Simulation summary

compound  space group  theory  remark  bulk over shear modulus  longitudinal sound speed [km/s]  transverse sound speed [km/s]  mean sound speed [km/s]  Debye temperature [K]  minimum lattice thermal conductivity [W/(m K)]
Cr<sub>4</sub>Ga<sub>2</sub>O<sub>9</sub>  P-3c1  r2SCAN+U  -  1.99  8.38  4.60  5.13  715  2.1
Cu<sub>2</sub>Ni<sub>2</sub>La<sub>3</sub>Si<sub>4</sub>  Immm  r²SCAN  metallic, and in good metals electrons carry most of the heat  1.89  5.34  2.97  3.31  370  0.88
Th3Tl5  Cmcm  r²SCAN  metallic, and in good metals electrons carry most of the heat  2.57  3.04  1.54  1.73  168  0.37
YNaK<sub>2</sub>F<sub>6</sub>  Fm-3m  r²SCAN  -  1.99  4.81  2.64  2.94  343  0.86